initially clean rutile GeO2(110) with 8.4 adsorbed HBr molecules per nm², 1.07 nm² cell by r2SCAN+rVV10 (remark: a rebuilt layer, which a real surface needn't reach; from a provisional projection; sensitive to the slab's thickness) → average Br–Ge ICOHP of added Br bonded to 1 Ge -6.25 eV, ICOBI bond index of the Br–Ge bonds, averaged over added Br with Ge coordination number 1 0.92
Al(CH3)2Cl adsorbed on Al-terminated θ-CuAl2(001) precovered with 6.8 I per nm², 1.46 nm² cell by rev-vdW-DF2 → net QTAIM charge on the adsorbate -0.04 e, work-function difference between the surface with and without the adsorbate 0.31 eV, top harmonic vibrational frequency of the adsorbed species 3014 1/cm
a-Ga-Zn-O (cation ratio Ga:Zn = 1:1), O atom (neighbours Ga at 1.83 Å (which has 4 O), Ga at 1.88 Å (4 O), Zn at 1.97 Å (5 O)), defect-free, quenched sample 7 by r2SCAN ΔSCF (remark: not checked against measurements; a learned potential made the glass) → core-electron binding energy shift ΔCEBE of O 1s from the O mean in the defect-free film 0.30 eV
bare Cu2O(111), surface Cu atom (bonded to O, and to N of the adsorbate; 0.3 Å below the adsorbate-free surface's top heavy atom) beside intact adsorbed SiMe3(NMe2), coverage 0.81 per nm² by HSE06 ΔSCF on r2SCAN+rVV10 geometries (remark: its lab check passed, but had no case like this; another termination may be more stable; the surface is metastable, as it has a lower form; its calibration, in a metal, may not carry over; less sure for a transition metal in a compound) → E_B(Cu 2p3/2) (adsorbate-free surface E_vac = 0, calibrated to one experimental line) 937.81 eV
the reaction (CH3)3CNH2* → CH3C(CH2)(CH3)NH2* + H* on Ru(0001) precovered with 1.9 (Cp) per nm², 1.59 nm² cell by harmonic transition-state theory on r2SCAN+rVV10//rev-vdW-DF2 (remark: the same calculation in rev-vdW-DF2 missed its lab check on clean surfaces' barriers; may be too fast, as any rise to the separated fragments isn't counted) → log10(k_f/s⁻¹) at 200 °C 7.0, log10(k_f/s⁻¹) at 300 °C 7.9, log10(k_f/s⁻¹) at 400 °C 8.5
tetragonal SrTiO3 (space group I4/mcm), Mg on Ti's site next to a vacancy of O, charge +1, spin 1/2, on the O site with 4 Sr and 2 Ti at a mean 2.49 Å, about C1 symmetry, nucleus: Mg with 5 O at 1.94 to 2.01 Å, part of the defect, 4.21 Å from the atom with the most spin by DD-PBE0 on HSE06 geometries (remark: this charge is never the stable one; some of the distortion may be the host's own) → ²⁵Mg quadrupolar coupling constant C_Q 9.77 MHz, ∫(ρ↑ − ρ↓) dV over the atom's Voronoi cell 0.000 electrons
Y- and W-codoped o-HfO2 (Pca2₁), Y at 12.5% and W at 6.25% of the cation sublattice, stress-free, one quasi-random Hf26Y4W2O64 cell, uniform polarization reversal with oxygen crossing the cation planes, through Pbcm by HSE06 on r2SCAN+rVV10 geometries (remark: not checked against measurements) → polarization switching barrier 205.3 meV per formula unit
a-Ga-Zn-O (cation ratio Ga:Zn = 5:1), O atom (bonded to 3 Ga; 3.00 Å from the defect) at an O vacancy (charge 0; the missing O was bonded to 3 Ga; nearest metals Ga at 1.5 Å, Ga at 1.6 Å, Ga at 2.1 Å, Ga at 3.6 Å and Ga at 3.7 Å) by r²SCAN (remark: such values missed their lab check; a learned potential made the glass) → ¹⁷O quadrupolar coupling constant C_Q 6.13 MHz, quadrupolar asymmetry parameter η_Q 0.41